crystal  case  method  remark  result
otherwise H-covered Si(001)-2×1  reaction Cl* + H* → HCl(g) (recombinative desorption) at the two atoms of one dimer (Si-Cl and Ge-H), 2.36 nm² cell  ωB97M-V//r²SCAN+rVV10  r2SCAN+rVV10 missed its lab check on barriers; no saddle was found  activation barrier 2.80 eV
loss of one Br atom from adsorbed MoBr2 to the Mo(321) surface, leaving MoBr* and Br*  -  RPBE//rev-vdW-DF2  this method puts whole depositions too far uphill  reaction energy (each species adsorbed separately) -0.42 eV